Simulation summary

[HSE06 with PBEsol spin-orbit shift] crystal of WS₂ with niobium doping of 10^20.32 per cm³, thermally annealed at 600 °C following 1050 °C growth at anion share 0.6 under hydrogen at 10^−3.5 bar (remark: hydrogen from H2 or its compound with the anion, whichever gives it the lower chemical potential): thermal ionisation energy of the acceptor = 0.177 eV
[r2SCAN with independent particles and HSE06's gap] Ge1 Li2 Mg1 O4 (Pmn2₁, orthorhombic), gap: HSE06, wavelength: 589, thickness: 500: polarization anisotropy of the absorption onset = 0.16 eV, α at λ = 589 nm = 0.00 per μm, independent-particle electronic dielectric constant = 2.73, Abbe no. = 53.4
[rev-vdW-DF2] Bi1 I6 Te1 (R3, rhombohedral): site magnetic moment (max.) = 0.36 μ_B, magnetization = 0.03 T, abs(P(EF)) = 71 %, min(E_non-FM) − EFM = 14 meV per magnetic atom
[HSE06] Bi1 O2 Tl1 (P2₁/m, monoclinic): theoretical smallest direct band-gap energy Eg,dir = 2.94 eV